{"compound": "Cd3SeTe2", "space_group": "P3m1, #156", "system": "pressurized to 3 GPa", "method": "PET-MAD-S 1.6 (machine-learned potential)", "atomic volume [Å^3/atom]": 31.0}
{"compound": "Mg5ZnO6", "space_group": "C2/m", "system": "-1% biaxial strain in the (001) plane", "method": "SevenNet-0 (machine-learned potential)", "strain energy per atom [meV per atom]": 1.867, "average in-plane normal stress (+ tensile, − compressive) [GPa]": -3.121}
{"compound": "FeMn2K3O6", "space_group": "P-1, #2", "method": "PBE+U", "formation energy [eV atom⁻¹]": -1.88}
{"compound": "Nb2TiRuO8", "space_group": "P2/m", "method": "LDA", "net magnetization [μ_B/atom]": 0.03}